r2SCAN+rVV10 run on 2D NbOBr₂ (monolayer, NbOI₂ prototype), at -2% strain along the halogen-bridged axis with the other axis held, relaxed from a polar start (remark: not checked against measurements) finished: lattice constant along the metal-oxygen chain axis = 3.869 Å, lattice constant along the halogen-bridged axis = 6.859 Å, thickness between its outer atomic planes = 4.23 Å, metal dimerization (long minus short metal-metal distance across the halogen bridges) = 0.937 Å, in-plane 2D polarization = 134 pC/m, effective charge of a metal atom over its polar displacement = 9.8 e
r²SCAN run on a-InGaZnO₄ (low density, 4.75 g/cc), O atom (bonded to 4 Zn; 3.78 Å from the defect) at interstitial H (charge +1; as a hydroxyl; nearest metals In at 2.6 Å, In at 2.7 Å, Zn at 3.0 Å, Zn at 3.6 Å and Zn at 3.8 Å) (remark: not checked against measurements; a learned potential made the glass; without the cell's charged background, about 0.2 eV higher per unit of positive charge; with the core hole its sign may differ) finished: initial-state O 1s binding-energy shift (relative to its element's mean in the defect-free film) = -0.40 eV, initial-state O 1s binding-energy shift (relative to the same atom without the defect) = -0.01 eV
rev-vdW-DF2 run on an adlayer of EtCp on Ni-terminated δ-Ni2Si(100) (axes b < a < c), 1.57 nm² cell (remark: not checked against measurements) finished: mean formation energy per adsorbate (0.6 per nm², against CH4(g) and H2(g)) = 5.37 eV, mean formation energy per adsorbate (1.3 per nm², against CH4(g) and H2(g)) = 5.41 eV, mean formation energy per adsorbate (1.9 per nm², against CH4(g) and H2(g)) = 5.47 eV, mean formation energy per adsorbate (2.5 per nm², against CH4(g) and H2(g)) = 5.68 eV, mean formation energy per adsorbate (3.8 per nm², against CH4(g) and H2(g)) = 6.44 eV
r2SCAN+rVV10 run on wurtzite-type Al₀.₆₇Sc₀.₃₃N with lanthanum substituted on 8.33% of the cation sites, (0001) film, εxx = εyy = +1%, single SQS cell (Al₂₈Sc₁₆La₄N₄₈) finished: volume per cation site = 24.67 Å³, c/a ratio = 1.499, mean internal parameter u = 0.4018, mean in-plane stress (positive if tensile) = 2.5 GPa
r2SCAN+rVV10//rev-vdW-DF2 run on the reaction SiHCl2* → SiHCl* + Cl* on Ru(0001) (remark: the same calculation in rev-vdW-DF2 missed its lab check; the barrier may be far too high, as the path may not begin at the reactant's lowest pose) finished: activation barrier from the adsorbed reactant = 0.61 eV
transition-state theory on rev-vdW-DF2//r2SCAN+rVV10 run on clean Mo(110) surface, reaction MoOCl4 → MoOCl3* + Cl* at a full inhibitor layer of bis(dimethylamino)dimethylsilane (bound by SiMe2(NMe2)2 → SiC6H17N2* + ½ H2; 2.0 per nm²), 10 Pa gas pressure, 1.54 nm² cell (remark: not checked against measurements; an upper limit; the inhibitors move aside, over an unknown barrier; with estimated vibrations) finished: log10 of the reaction probability per collision (400 °C) = 0.0
ωB97M-V/SMD//B3LYP-D4 run on aqueous-phase reaction between Si(OH)(NH₂)₂(NHSiH₃) and H₃PO₄ giving Si(OH)(NH₂)₂(OP(O)(OH)₂) and SiH₃(NH₂), undissociated species, c = 1 mol/L, pure H2O as implicit solvent only (remark: checked against only a few measurements) finished: Gibbs energy of reaction at 25 °C = -62.8 kJ/mol, electronic energy of reaction = -71.7 kJ/mol
harmonic transition-state theory on optB88-vdW//rev-vdW-DF2 run on the reaction TiF3* → TiF2* + F* on Si-terminated C54-TiSi2(111) (remark: the same calculation in rev-vdW-DF2 missed its lab check on barriers; the saddle has no imaginary mode on a rigid slab) finished: log10 of the forward rate constant in s⁻¹ (200 °C) = 5.8, log10 of the forward rate constant in s⁻¹ (300 °C) = 7.0, log10 of the forward rate constant in s⁻¹ (400 °C) = 7.8, log10 of the backward rate constant in s⁻¹ (300 °C, per site at unit coverages) = 10.0
rev-vdW-DF2 on r2SCAN+rVV10 geometries run on amorphous SiO2, one triplet O2 molecule (remark: not checked against measurements; a learned potential made the glass; the search can miss sites where the gas takes an electron or reacts) finished: solution energy at the lowest site (from the free gas, negative if bound, median over 5 cells) = -0.25 eV
PW6B95-D3(BJ)//ωB97X-D3(BJ) run on encounter complex of RhCl(CO)₂ and Si₂H₆ en route to the oxidative-addition product Rh(SiH₃)₂Cl(CO)₂ in the gas phase, spin singlet (remark: not checked against measurements) finished: enthalpy at 298 K relative to the separated reactants = -89.9 kJ/mol
r²SCAN run on indium zinc oxide (amorphous, 5 In per 1 Zn), In atom (bonded to 6 O; 2.58 Å from the defect) at interstitial H (charge -1; as a hydroxyl; nearest metals In at 2.6 Å, In at 2.7 Å, In at 2.8 Å, In at 2.9 Å and In at 2.9 Å) (remark: such values missed their lab check, which had only other elements; a learned potential made the glass; it may ionize in a larger cell; metals trap two of the electrons, and in HSE06 such forms are almost never as stable as charge +1; includes a lasting rearrangement of the glass) finished: quadrupole coupling C_Q of ¹¹⁵In = -158 MHz, field-gradient asymmetry η = 0.81
r²SCAN run on Pca2_1 ZrO₂:(Y,Ga) with 6.25% Y and 6.25% Ga on the cation sublattice and 3.12% charge-compensating V_O on the O sublattice, fully relaxed, one Zr₂₈Y₂Ga₂O₆₂ SQS, lowest unconstrained polarization switching pathway found for 32 f.u. (remark: not checked against measurements) finished: switching barrier = 61.6 meV per formula unit
binary-encounter-Bethe (BEB) theory on Hartree-Fock orbitals with an ωB97M-V threshold run on gaseous SnCl3(OtBu), name: (tert-butoxo)trichlorotin (remark: not checked against measurements) finished: peak total electron-impact ionization cross section = 23.1 Å², electron energy at the peak of the ionization cross section = 76 eV
r2SCAN+rVV10 run on t-phase (P42/nmc) HfO₂ with Sn dopants on 6.25% of cation sites and non-charge-compensating vacancies on 3.12% of O sites, relaxed lattice parameters and positions (zero stress), one Hf₃₀Sn₂O₆₂ SQS, no configurational averaging (remark: this method missed its lab check; the tetragonal cell is distorted, and is tetragonal only on average; the cell is held, and may deform if free) finished: mean static permittivity (at fixed strain) = 42.1, lowest principal static permittivity (at fixed strain) = 20.0, middle principal static permittivity (at fixed strain) = 49.9, highest principal static permittivity (at fixed strain) = 56.4
CCSD(T)//ωB97X-D3(BJ) run on electron-impact ion-pair formation from gas-phase SnF₃I giving I⁺ and SnF₃⁻ (remark: not checked against measurements) finished: thermochemical threshold energy at 0 K = 8.60 eV
PBE0-D3(BJ) run on gas-phase reaction Co(Me-amd)2 + H2O → Co(OH)(Me-amd) + HMe-amd, Me-amd: N,N'-dimethylacetamidinato (remark: not checked against measurements; a ground state's spin is unsure) finished: reaction enthalpy at 298 K = 57.0 kJ/mol, reaction entropy at 298 K and 1 bar = 41 J/(mol K)
r2SCAN + Boltzmann transport with electron-phonon scattering run on LuPtP (P6̄m2) (remark: this method missed its lab check on Hall coefficients for a constant mean free path; the lattice has imaginary phonons at 295 K in one or more functionals; the phonons aren't converged) finished: ordinary weak-field Hall coefficient at 295 K (negative if electron-like) (field along a) = -0.811 ×10⁻¹⁰ m³/C, ordinary weak-field Hall coefficient at 295 K (negative if electron-like) (field along c) = 12.8 ×10⁻¹⁰ m³/C, ordinary weak-field Hall coefficient at 295 K (negative if electron-like) (averaged over directions) = 3.73 ×10⁻¹⁰ m³/C, phonon-limited Hall mobility at 295 K (from the means over directions) = 12 cm²/(V s)
r2SCAN on HSE06 geometries run on rutile (TiO₂), Cu_Ti, charge -1, spin 1, about D2h symmetry, nucleus: O with 2 Ti at 1.91 to 1.92 Å and 1 Cu at 1.99 Å, 1.99 Å from the atom with the most spin, mean of 2 alike finished: quadrupole coupling eQVzz/h of ¹⁷O = -3.95 MHz, net spin on the atom (in its Voronoi cell) = 0.115 electrons
DFT-LDA run on AlN (wurtzite), B content 8.33% and La content 8.33% of cation sites, σ = 0, monodomain, single SQS configuration, Al₄₀B₄La₄N₄₈ (remark: not checked against measurements) finished: piezoelectric constant e33 = 1.80 C/m², piezoelectric constant e31 = -0.54 C/m², piezoelectric constant e15 = -0.51 C/m², piezoelectric constant e31,f of a clamped film = -1.23 C/m²
rev-vdW-DF2 run on clean monoclinic HfO₂(1̄11), ordered monolayer of the carboxylic acid C13H10O2 (R-COOH → RCOO* + H*, R = biphenyl-4-yl, H* on a surface anion), 2.29 molecules/nm², 1 per cell (remark: this kind of calculation missed its lab check; such changes were mostly too negative) finished: change in work function on coating (the step in the vacuum level, with no band bending) = -1.56 eV
CCSD(T)//ωB97X-D3(BJ) run on electron-induced loss of a singly charged oxygen cation from gas-phase BiOCl leaving neutral BiCl and 2 free electrons (remark: not checked against measurements) finished: thermochemical threshold energy at 0 K = 17.01 eV
optB88-vdW//rev-vdW-DF2 run on reaction H2* + O* → OH* + H* on Ru/Si-terminated CsCl-type RuSi(110) (remark: the same calculation in rev-vdW-DF2 missed its lab check) finished: activation barrier from the separately adsorbed reactants = 0.76 eV
r2SCAN+rVV10 run on Ge(100)-(2×1) with coadsorbed OH and H (one pair per dimer, all OH along one edge of the dimer row), band of the rock of CH3 bonded to N (the higher in wavenumber of 2 such; 3 modes per cell) at the reacting site after the step O-H* + Hf(NEtMe)4 → O-Hf(NEtMe)3* + HNEtMe, computational cell 1.3 nm² in area (remark: not checked against measurements; this method's intensities are noisy on Si and Ge, and weak ones by twofold or more; the product may have lower forms) finished: infrared intensity (per cell, field normal to the surface) = 8.3 km/mol
PBEsol on HSE06 geometries run on monoclinic Ga₂O₃, F_O-N_O, charge +1, spin 1/2, on the O site with 3 Ga at a mean 1.91 Å and the O site with 3 Ga at a mean 1.87 Å, about C1 symmetry, nucleus: Ga with 3 O at 1.83 to 1.86 Å and 1 N at 1.89 Å, 1.89 Å from the atom with the most spin (remark: the isotropic part lacks core polarization) finished: isotropic ⁶⁹Ga hyperfine coupling a = -107 MHz, axial ⁶⁹Ga hyperfine coupling b (A∥ = a + 2b) = 2.70 MHz